Calculated properties

Compound & Symmetry & System & Functional & Remark & Electron affinity χ [eV] \\
\hline
SrI2-type EuI$_{2}$ (001) surface & - & 8.1 Å film & r2SCAN & - & 1.89 \\
Tl$_{2}$ReCl$_{2}$Br$_{4}$ (001) surface & C2/m & 11.8 Å film & HSE06 & not the ground state & 4.29 \\
Ag2TlAsS4 & I222 & (010) surface, 16.9 Å film & r2SCAN & doubtful: the cells may differ in a second way, such as a distortion that only some of them made, so their differences needn't come from the stated change & 4.25 \\
HgS (110) surface & P4$_{2}$/mnm & 12.7 Å film & HSEsol+SOC & - & 5.05 \\
Ca$_{2}$SiO$_{4}$ (001) surface & C2/c & 5.9 Å film & r2SCAN+rVV10 & - & 2.27 \\
KCNSe & P21/c & (010) surface, 3.7 Å film & BEEF-vdW & - & 2.30 \\
IrSbTe (001) surface & P2$_{1}$3 & 9.6 Å film & N12-SX & - & 4.18 \\
Ga2SSeTe & Cc & (010) surface, 6.9 Å film & LDA & - & 4.43 \\